| Formula | System | Method | Remark | Result |
|---|---|---|---|---|
| CF₃C(O)₂CHC(CF₃)O* → CHC(CF₃)O* + CF₃C(O)O* on Ir(211) | - | harmonic transition-state theory on r2SCAN+rVV10//rev-vdW-DF2 | the same calculation in rev-vdW-DF2 missed its lab check on barriers | log₁₀ of the forward rate constant kf (s⁻¹) at 200 °C 8.4; log₁₀ of the forward rate constant kf (s⁻¹) at 300 °C 9.2; log₁₀ of the forward rate constant kf (s⁻¹) at 400 °C 9.8; log10 of the site-normalized backward rate constant in s⁻¹ at unit coverages, 300 °C -3.7 |
| indium solute at the Σ9 (114)[11̄0] coincidence-site-lattice symmetric tilt boundary in bcc molybdenum | one solute atom per 0.84 nm² | r2SCAN | only its sign was checked against measurements | Δ(2γ_int) per solute atom in the Rice-Wang model, solute at its most stable site on either fracture surface (negative = embrittling) -1.36 eV; change in the Griffith work of interfacial separation due to the solute (most stable site on either fracture surface) -0.26 J m⁻² |
| reaction CH₂NCCH* + O* → CHCNCH* + OH* on the Ru(101̄1) surface | - | r2SCAN+rVV10//rev-vdW-DF2 | not checked against measurements | ΔEr (each adsorbed species calculated separately) 0.61 eV |
| amorphous TiO₂ with 4.1×10¹⁴ OH/cm² | MoO2Cl2 adsorbed on a full inhibitor layer of acetic acid (bound by AcOH + OH* → C2H3O2* + H2O; 4.1 per nm²), less one molecule per cell,, 1.46 nm² cell, gas at 10 Pa | transition-state theory on r2SCAN+rVV10 | not checked against measurements; one patch of a glass that a learned potential made; with estimated vibrations | common logarithm of the fraction of sites occupied by the intact molecule at equilibrium at 400 °C, disregarding reactions -6.3 |
| aqueous reaction of NH₃ with SiF₃–NHSiH₃ (a molecular model of silicon nitride) to cleave the Si–N linkage | 3 further explicit waters, etchant at 1 mol/L, associative path | PBE0-D3(BJ)/SMD//B3LYP-D4 | this method missed its lab check; ωB97M-V's Si-N barriers are far below those from measured etch rates | ΔG‡(25 °C, largest rise from reactants or any earlier minimum) 54.6 kJ mol⁻¹; log10 of the per-bond transition state theory rate in s⁻¹ at 25 °C in 1 M etchant 3.2 |
| gaseous OsMe3⁻ | singlet, anion of: trimethylosmium | ωB97X-D3(BJ) | - | distance from central Os to ligand C 2.026 angstrom; C–Os–C interatomic angle 111 ° |
| first transition state in the aqueous oxidation of the Si-H bond of SiH(SiH3)2-H (a cluster model of silicon) by H2O2 | 3 further explicit waters, etchant at 1 mol/L, multistep oxidation; at this point: Si-O forms and 2 H transfers | B3LYP-D4/C-PCM | - | Si(central)–H(leaving) bond length 1.494 angstrom; magnitude of the imaginary vibrational frequency 407 cm^-1; incipient Si–O bond length 2.040 angstrom; entering group–reaction centre–leaving group angle 85 ° |
| low-density a-InGaZnO₄ model with ρ = 5.24 g·cm⁻³ | O atom (bonded to 2 In and 1 Ga; 3.28 Å from the defect) at interstitial H (charge +1; as a hydroxyl; nearest metals Zn at 2.4 Å, In at 2.6 Å, In at 2.9 Å, In at 3.1 Å and Ga at 3.2 Å) | r2SCAN | such values missed their lab check; a learned potential made the glass | ¹⁷O quadrupole coupling constant (C_Q) 5.44 MHz; EFG tensor asymmetry 0.60 |
| methylated amorphous SiO2 (a model of SiOCH), with 2.8 Si-CH3 and 1.4 OH per nm² | trimethoxy(phenyl)silane adsorbed, 1.45 nm² cell | transition-state theory on ωB97M-V//r2SCAN+rVV10 | not checked against measurements; one patch of a glass that a learned potential made; the slab may have a lower form | Arrhenius E_des for intact molecular desorption at 250 °C 1.11 eV; common logarithm of k_des in s⁻¹ for the molecularly adsorbed species leaving intact at 150 °C 6.4; common logarithm of k_des in s⁻¹ for the molecularly adsorbed species leaving intact at 250 °C 9.0; common logarithm of k_des in s⁻¹ for the molecularly adsorbed species leaving intact at 350 °C 10.7; common logarithm of k_des in s⁻¹ for the molecularly adsorbed species leaving intact at 450 °C 11.9 |
| native oxide of tungsten, modeled as amorphous WO₃ with 4.1 OH per nm² | reaction HfCpCl3 → Hf(C5H5)Cl2* + Cl* (HfCpCl3 = trichloro(cyclopentadienyl)hafnium), 1.46 nm² cell | optB88-vdW//r2SCAN+rVV10 | not checked against measurements; one patch of a glass that a learned potential made | adsorbed-product state energy with respect to the isolated reactants -0.20 eV |
| aqueous conversion of [Ce(HO2)(OH)(H2O)5]⁺ (distorted dodecahedral, doublet, ligand bound by 1 O and 1 OH, protonated at coordinated O) to [Ce(HO2)(OH)(H2O)4]⁺ (pentagonal bipyramidal, doublet, ligand bound by 1 O and 1 OH, protonated at coordinated O) | balanced by liquid water; ligand, in any protonation state: peroxide | LC-ωPBE-D3(BJ)/SMD//B3LYP-D4 with no outer waters | not checked against measurements | ΔG°(25 °C) -14.1 kJ mol⁻¹ |
| reaction ZrOCl₂(g) + e⁻ → ZrOCl⁻(g) + Cl(g) | - | B2GP-PLYP-D3(BJ)//ωB97X-D3(BJ) | not checked against measurements | thermodynamic energy threshold E_thr at 0 K 3.60 eV |